First-principles data

monoclinic HfSnSe4 (space group C2/m, No. 12), +1.2% biaxial strain in the (100) plane; PET-OMat-S+D3(BJ) (machine-learned potential); cell volume per atom 26 Å^3/atom
Zn3SeTe2 (space group Cmc21), +4.5% biaxial strain in the (001) plane; PBE+D3; cell volume per atom 29 Å^3/atom